Simulation summary

[r²SCAN] Ti3CdN2 (P63/mmc), (10-10) facet: surface energy = 1.75 J/m2
[r²SCAN] antiperovskite RhFe3N (Pm-3m), (310) facet: surface energy = 1.98 J/m2
[r2SCAN+rVV10] Al7SbSi16O48 (P1), (010) facet: surface energy = 0.13 J/m2
[r2SCAN+rVV10] InCaI3 (Cmcm), (011) facet: surface energy = 0.22 J/m2
[r2SCAN+rVV10] Zr3Hf6N (Cmc21), (100) facet: surface energy = 2.10 J/m2
[r²SCAN] barium zinc pyrophosphate (BaZnP2O7) (P-1), (010) facet: surface energy = 0.38 J/m2
[r²SCAN] Al4PbCaO8 (Imm2), (010) facet: surface energy = 1.43 J/m2
[r²SCAN] KCu9Si4 (I4/mcm), (112) surface: surface energy = 1.33 J/m2
[r2SCAN+U+rVV10] VO2(B) (C2/m), (40-1) surface: surface energy = 1.01 J/m2
[r²SCAN] WTiB (Cmcm), (101) facet: surface energy = 3.14 J/m2
[r²SCAN] Ag7Te2Se2 (Cm), (110) surface: surface energy = 0.21 J/m2
[GGA-PBEsol] D8m pentamolybdenum trisilicide, (211) facet: surface energy = 2.71 J/m2
[r2SCAN+rVV10] MgGa(HAsO4)(AsO4)·2H2O (P21), (101) facet (remark: perhaps lowered by a distortion): surface energy = 0.90 J/m2
[r²SCAN] Fe2NaAs2 (I4/mmm), (001) facet: surface energy = 0.28 J/m2
[r2SCAN+rVV10] Ba6PtTi5O18 (P3m1), (10-11) surface (remark: may be polar): surface energy = 1.42 J/m2
[r2SCAN+rVV10] InY3N2 (P63/mmc), (10-10) facet: surface energy = 1.28 J/m2